DFT results

GGA-PBEsol predicts that a neutral Ge interstitial in Y8Ge3TeSe4 (space group R-3m, No. 166) (32-atom cell) has a DOS within ~0.4 eV of E_F of 0.316 states/eV per atom.